Simulation summary

Q: What does DFT-HSE06 give for the neutral carbon interstitial in Hf3PtCu2Zn3 in P31m (relative to the pure elements, supercell of 27 atoms) (remark: doubtful: it includes the strain energy of another functional's geometry)?
A: The formation energy is 0.22 eV.

Q: What does GAM give for a neutral H interstitial in CaPt4Ge2 in P42/mnm (28-atom cell, from the pure elements) (remark: doubtful: it includes the strain energy of another functional's geometry)?
A: The formation energy is 0.75 eV.

Q: What does r2SCAN+rVV10 give for a neutral indium vacancy (site 1 of 3) in ordered In0.375Ga0.625P0.75As0.25 in R3m (relative to the pure elements, supercell of 48 atoms)?
A: The formation energy is 3.80 eV.

Task: estimate the DFT-PBEsol result for a neutral titanium vacancy (next to 3 C) in Ti5Al2CN2 in R-3m (relative to the pure elements, supercell of 40 atoms).
Answer: formation energy 5.86 eV

Task: estimate the r2SCAN+SOC result for a neutral mercury vacancy (site 4 of 5) in CdHg5Te6 in P3m1 (relative to the pure elements, supercell of 36 atoms) (remark: doubtful: it includes the strain energy of another functional's geometry).
Answer: formation energy 1.48 eV

Q: What does WC give for a neutral zinc vacancy (site 1 of 2) in ordered Mg0.375Cd0.375Zn0.25S in P-4 (relative to the pure elements, supercell of 32 atoms) (remark: doubtful: it includes the strain energy of another functional's geometry)?
A: The formation energy is 4.59 eV.

Task: estimate the DFT-r2SCAN result for a neutral iridium-on-nickel antisite (next to 8 Al) in IrPt2Ni3Al6 in P4mm (relative to the pure elements, supercell of 48 atoms).
Answer: formation energy -0.69 eV

Q: What does DFT-HSE06 give for a neutral Ne interstitial in La2HfZrPt2 in C2/c (24-atom cell, from the pure elements) (remark: doubtful: it includes the strain energy of another functional's geometry)?
A: The formation energy is 2.08 eV.

Task: estimate the DFT (LDA) result for a neutral Cu vacancy (8-fold site) in MgCu5 in P6/mmm (36-atom cell, Cu-rich) (remark: doubtful: it includes the strain energy of another functional's geometry).
Answer: formation energy 1.25 eV

Q: What does BEEF-vdW give for a neutral nickel-on-phosphorus antisite in Ti5Ni4P4 in P-1 (relative to the pure elements, supercell of 26 atoms) (remark: doubtful: it includes the strain energy of another functional's geometry)?
A: The formation energy is 2.64 eV.

Q: What does r2SCAN+SOC give for a neutral Pd vacancy in ScHfPtPd in F-43m (32-atom cell, from the pure elements) (remark: doubtful: it includes the strain energy of another functional's geometry)?
A: The formation energy is 1.72 eV.

Q: What does DFT (LDA) give for a neutral germanium vacancy (next to 1 Ge and 3 Si) in SnGeSi4 in P3m1 (relative to the pure elements, supercell of 36 atoms) (remark: doubtful: it includes the strain energy of another functional's geometry)?
A: The formation energy is 0.78 eV.

Q: What does DFT-HSE06 give for a neutral zinc vacancy (site 2 of 3) in Zn6S5Te in C2 (relative to the pure elements, supercell of 36 atoms) (remark: doubtful: it includes the strain energy of another functional's geometry)?
A: The formation energy is 4.89 eV.

Task: estimate the SevenNet-l3i5 (machine-learned potential) result for a neutral copper-on-platinum antisite in Pt2CuIn in I4/mmm (relative to the pure elements, supercell of 32 atoms).
Answer: formation energy 0.81 eV

Task: estimate the r2SCAN-L result for a neutral zirconium vacancy in Tl2ZrS3 in P21/m (relative to the pure elements, supercell of 24 atoms) (remark: doubtful: it includes the strain energy of another functional's geometry).
Answer: formation energy 7.88 eV

Q: What does DFT-PBEsol give for a neutral titanium vacancy (site 2 of 3) in Ti2S3 in P-31c (Ti-rich case, periodic cell with 40 atoms)?
A: The formation energy is 2.96 eV.